Calculated properties

| formula | case | functional | remark | result |
|---|---|---|---|---|
| TiN(100) (clean surface) | reaction Ru(acac)2(CO)2 → C12H13O6Ru* + H* (by C-H scission, with the H going to the surface's N; Ru(acac)2(CO)2 = bis(acetylacetonato)dicarbonylruthenium) at a full inhibitor layer of butanethiol (bound by BuSH → C4H9S* + ½ H2; 5.6 per nm²), less one molecule per cell,, simulation cell cross-section 1.78 nm² | r2SCAN+rVV10 | not checked against measurements; from a constrained structure, not a true saddle; the reference layer relaxed to a lower form | apparent activation energy relative to the separated reactants 4.18 eV; inhibitor-induced shift in transition-state energy (inhibited minus uninhibited surface, each at its best site) 6.43 eV |
| aminated m-HfO2(001) with 3.8 bridging NH2/nm² and 3.8 bridging OH/nm² | reaction O-H* + MoCl5 → O-MoCl4* + HCl, surface cell area 1.06 nm², p = 10 Pa | transition-state theory on HSE06-D3(BJ)//r2SCAN+rVV10 | r2SCAN+rVV10 missed its lab check on sticking probabilities; the adsorbed molecule has a nearly broken bond; the slab has a lower form; with estimated vibrations | log10 of the site-normalized net reaction rate in s⁻¹ at 150 °C, with competing channels neglected 4.2; log10 of the site-normalized net reaction rate in s⁻¹ at 250 °C, with competing channels neglected 4.1; log10 of the site-normalized net reaction rate in s⁻¹ at 350 °C, with competing channels neglected 4.1; log10 of the site-normalized net reaction rate in s⁻¹ at 450 °C, with competing channels neglected 4.1 |
| methylated amorphous SiO2 with 2.8 × 10¹⁴ Si-CH3/cm² and 1.4 × 10¹⁴ OH/cm² (SiOCH model) | dicobalt hexacarbonyl tert-butylacetylene adsorbed, surface cell area 1.45 nm², p = 10 Pa | transition-state theory on optB88-vdW//r2SCAN+rVV10 | not checked against measurements; one patch of a glass that a learned potential made; the slab may have a lower form | log10 θeq of the intact molecule at 250 °C, neglecting reactions -6.1 |
| bare W(110) | reaction [C4H10Si]H* + HfCl4 → [C4H10Si]HfCl3* + HCl at a full inhibitor layer of butylsilane (bound by SiH3(nBu) → SiC4H11* + ½ H2; 4.7 per nm²), less one molecule per cell,, 1.48 nm² cell | rev-vdW-DF2//r2SCAN+rVV10 | not checked against measurements; the reference layer relaxed to a lower form; the top may be a constrained point on the way into the layer | apparent activation energy relative to the separated reactants -0.03 eV |